Calculated properties

[ωB97M-V/SMD//B3LYP-D4 with no outer waters] uncharged aqueous species [MoO(H3SiO4)(OH)2(H2O)2], distorted octahedral, doublet, ligand bound by 1 O, protonated at O ×3; ligand, in any protonation state: silicate: spin population on Mo = 0.96